First-principles data

With rev-vdW-DF2, we obtain for Ir adatom bearing a cyclic CH2CHCHCHCHCH ligand on Ir(211) a net Bader charge of the adsorbate of -0.02 e, a Δφ on adsorption at 1.09 nm² per adsorbate of -1.00 eV and a highest harmonic vibrational frequency of the adsorbate of 3052 cm-1. With r2SCAN+rVV10, we obtain for a rutile-type TiO2(110) slab with 7.8 HBr per nm² adsorbed on its originally bare surface (surface area of 1.15 nm² per cell) (remark: sensitive to the slab's thickness) a Q_Bader (mean) of added H bound to 1 O of 0.62 e and a mean bonded H-O interatomic distance, added H attached to 1 O of 0.992 Å. Calculations on Zr3Al (Pm-3m) with TASK (remark: not checked against measurements) yield a ballistic conductance per unit area across the (001) plane of 0.521 ×10¹⁵ S/m², a ballistic conductance per unit area across the (110) plane of 0.520 ×10¹⁵ S/m², a ballistic conductance per unit area across the (111) plane of 0.502 ×10¹⁵ S/m² and an average Sharvin conductance per unit area over all plane orientations of 0.518 ×10¹⁵ S/m². Calculations on the aqueous conversion of [Zn(C2H8N2)(OH)(H2O)3]⁺ (octahedral, singlet, ligand bound by 2 amine N) to [Zn(C2H8N2)(OH)(H2O)2]⁺ (trigonal bipyramidal, singlet, ligand bound by 2 amine N) (balanced by liquid water; ligand, in any protonation state: ethylenediamine) with ωB97M-V/SMD//B3LYP-D4 with 12 explicit outer waters and a learned potential's vibrations (remark: not checked against measurements; unsure by about 10 kJ/mol) yield a standard Gibbs energy change at 25 °C of 5.0 kJ mol⁻¹. With rev-vdW-DF2, we obtain for cyclic C(CH2CH3)CH2CH2CH2CH adsorbed on the Co(0001) surface (remark: this method missed its lab check) a surface binding energy of the adsorbate, E_b (negative if bound) of -1.12 eV and a formation energy (reference species: CH4(g), H2(g)) of 4.76 eV. Calculations on a free-standing 1.09 nm thick (112) film of tantalum phosphide (TaP) (I4_1md, No. 109) (10 atomic layers thick, inequivalent surfaces, Ta termination on top, current in the [11-1] direction at 300 K) with PBEsol on rescaled r2SCAN geometries (remark: not checked against measurements; functionals differ widely on its moments) yield a conductance per unit width in the ballistic limit (Fermi energy shifted by -0.2 eV) of 3.66 G₀/nm, a conductance per unit width in the ballistic limit (Fermi energy shifted by -0.1 eV) of 3.38 G₀/nm, a conductance per unit width in the ballistic limit (Fermi energy shifted by +0.1 eV) of 2.84 G₀/nm and a conductance per unit width in the ballistic limit (Fermi energy shifted by +0.2 eV) of 3.45 G₀/nm. With transition-state theory on HSE06-D3(BJ)//r2SCAN+rVV10, we obtain for MoOCl4 adsorbed on a full inhibitor layer of acetic acid (bound by AcOH + OH* → C2H3O2* + H2O; 3.4 per nm²) on amorphous SiO2 surface bearing 4.1 OH groups per nm² (supercell area 1.45 nm², p_gas = 10 Pa) (remark: not checked against measurements; one patch of a glass that a learned potential made; the slab has a lower form; with estimated vibrations) a base-10 logarithm of the equilibrium fractional coverage of the intact adsorbate at 400 °C, without reactions of -5.8. Calculations on the gas-phase ion-pair formation e⁻ + GeCl2(NHMe2) → GeCl(NHMe2)⁺ + Cl⁻ + e⁻ with B2GP-PLYP-D3(BJ)//ωB97X-D3(BJ) (remark: not checked against measurements) yield a reaction threshold energy from thermochemistry at 0 K of 6.64 eV. Calculations on B1-phase GaN with Zn occupying 25% and Nb occupying 12.5% of cation sites (σ = 0, single SQS configuration, Ga30Zn12Nb6N48) with r2SCAN+rVV10 yield an ECN of N of 5.6 and a d_mean(N), bond length of 2.123 Å. Calculations on a vacancy of B in cubic BAs (F-43m) (net spin 3 μB at charge 0 and 2 μB at charge -1) with HSE (remark: the spin is unsure; such values missed their lab check) yield a 0 K emission peak width (FWHM) for capture of a CBM electron by the 0 charge state of 0.12 eV and an emission linewidth at 0 K for hole capture by the -1 charge state of 0.14 eV. With CCSD(T)//ωB97X-D3(BJ), we obtain for the gas-phase dissociative ionization e⁻ + Mo(NtBu)H → Mo(NtBu)⁺ + H + 2 e⁻ (remark: not checked against measurements; some of this molecule's thresholds have a large triples correction) a reaction threshold energy from thermochemistry at 0 K of 8.94 eV. With PBE0-D3(BJ), we obtain for the gas-phase reaction In(iPr)3 → In(iPr)2 + iPr (remark: not checked against measurements) a bond dissociation enthalpy at 298 K of 200.9 kJ mol⁻¹ and a reaction entropy ΔS_r (298 K, 1 bar) of 182 J/(mol K). With CCSD(T)//ωB97X-D3(BJ), we obtain for ion-pair production in the gas phase (e + ZrHF2 → ZrHF⁺ + F⁻ + e) (remark: not checked against measurements) a reaction threshold energy from thermochemistry at 0 K of 10.71 eV. Calculations on ion-pair production in the gas phase (e + VOBr3 → VOBr2⁺ + Br⁻ + e) with ωB97M-V//ωB97X-D3(BJ) (remark: not checked against measurements) yield a reaction threshold energy from thermochemistry at 0 K of 8.93 eV. Calculations on a Si atom (bonded to 2 F, and to N of the surface) of intact adsorbed SiF2 on β-Si3N4(0001) surface with 6.0 NH2 and 6.0 NH groups per nm² (adsorbate coverage of 0.67 per nm²) with HSE06 ΔSCF on r2SCAN+rVV10 geometries (remark: its lab check passed, but had no case like this; at best metastable, as a reacted form is lower) yield a binding energy E_b of the silicon 2p3/2 level with respect to the vacuum level of the surface without adsorbates (calibrated to one measured line) of 105.47 eV and a Si 2p3/2 binding energy shift relative to the substrate peak of 0.80 eV. With PBE0-D3(BJ), we obtain for the gas-phase reaction Hf(NEtMe)4 + NH3 → Hf(NH2)(NEtMe)3 + HNEtMe an imaginary frequency of the transition state (absolute value) of 1235 cm-1, an interatomic distance between nitrogen and hydrogen in the transition state, for the bond that breaks of 1.274 Å, an interatomic distance between hafnium and nitrogen in the transition state, for the bond that breaks of 2.286 Å, a r‡(N···H), forming of 1.316 Å and a r‡(Hf···N), forming of 2.309 Å. Calculations on rhodium (Rh) (Fm-3m, No. 225) ([111] tensile deformation with full transverse and shear relaxation) with r²SCAN (remark: run without spin, though a magnetic state lies lower at the highest stress; past the first instability in r2SCAN) yield a bond length d of the most stretched Rh–Rh pair at a tensile strain of 10% of 2.856 Å, a bond length d of the most stretched Rh–Rh pair at a tensile strain of 12.5% of 2.899 Å, a bond length d of the most stretched Rh–Rh pair at a tensile strain of 15% of 2.944 Å, a bond length d of the most stretched Rh–Rh pair at a tensile strain of 17.5% of 2.989 Å, a bond length d of the most stretched Rh–Rh pair at a tensile strain of 20% of 3.034 Å and a bond length d of the most stretched Rh–Rh pair at a tensile strain of 22.5% of 3.080 Å. Calculations on (Y, Cl) co-doped anatase TiO2 (2 Y_Ti + 2 Cl_O in 8 f.u.) (most stable ordering identified (P-1), optimized at zero stress) with DD-PBE0 on r2SCAN+rVV10 geometries (remark: not checked against measurements; functionals give different forms of the anatase cell) yield a calculated VBM–CBM gap of 4.31 eV. With r2SCAN+rVV10, we obtain for a (10-10)-cut slab of B4 (wurtzite, P63mc) ZnO with 6 cationic layers and vacuum on both sides (2×1 cell, with 1 × (3 O replaced by 2 N) on each face per 34 Å² cell) (remark: not checked against measurements) an interlayer relaxation between cation layers 1 and 2 relative to the bulk (numbered from the surface, averaged over both faces) of -6.0 %, an interlayer relaxation between cation layers 2 and 3 relative to the bulk (numbered from the surface, averaged over both faces) of 0.8 % and an interlayer relaxation between cation layers 3 and 4 relative to the bulk (numbered from the surface, averaged over both faces) of 0.2 %. With r2SCAN + Boltzmann transport with a constant mean free path, we obtain for ZnYGe (P6_3/mmc, No. 194) (r²SCAN geometry) (remark: not checked against measurements) a transverse ordinary magnetoresistance Δρ/ρ_0 (three-axis mean, B × mean free path = 100 T·nm) of 1.5 %, a transverse ordinary magnetoresistance Δρ/ρ_0 (three-axis mean, B × mean free path = 1000 T·nm) of 43 %, a longitudinal orbital magnetoresistance Δρ/ρ at Bℓ = 100 T nm, averaged over three axes of 0.23 % and a longitudinal orbital magnetoresistance Δρ/ρ at Bℓ = 1000 T nm, averaged over three axes of 3.8 %. Calculations on Ta in an interstitial position (Ta_i) in monoclinic hafnium oxide (charge -2, spin 1/2, about C1 symmetry, nucleus: Hf with 7 O at 2.04 to 2.28 Å, 3.5 Å from the atom with the most spin) with HSE (remark: hardly checked against measurements for such a metal; this charge is never the stable one; the orbital term is left out, and may be large; the isotropic part lacks core polarization) yield a hafnium-177 hyperfine interaction tensor eigenvalue closest to zero of -8.61 MHz, an intermediate-magnitude principal value of the ¹⁷⁷Hf hyperfine tensor of -9.23 MHz and a ¹⁷⁷Hf HFC principal value A_ii (greatest in magnitude) of -10.5 MHz. Calculations on CF2 adsorbate on a bare germanium (100) substrate, p(2×2) buckled-dimer surface (coverage 0.78 × 10¹⁴ cm⁻², molecular state) with RPBE-D3//r2SCAN+rVV10 (remark: the same calculation in r2SCAN+rVV10 missed its lab check) yield an adsorption energy, negative when adsorption is favourable of -1.32 eV. Calculations on a Ga atom (bonded to 5 O; 3.71 Å from the defect) at interstitial H (charge +1; as a hydroxyl; nearest metals Ga at 2.5 Å, Zn at 2.6 Å, Zn at 2.7 Å, In at 2.7 Å and Zn at 3.1 Å) in amorphous InGaZnO4 with r²SCAN (remark: such values missed their lab check; a learned potential made the glass) yield a ⁷¹Ga C_Q of 16.2 MHz and a η_Q of 0.54. With r2SCAN-D4//ωB97X-D3(BJ), we obtain for the product complex of the gas-phase reaction Si(CH3)3(NHSi(CH3)3) + Si(OH)(NH2)3 → Si(CH3)3(OSi(NH2)3) + Si(CH3)3(NH2) (singlet; second reactant: a molecular model of a silanol on nitride; surface modeled: silicon nitride) (remark: not checked against measurements) a H_rel (298 K, separated reactants as zero) of -84.6 kJ mol⁻¹.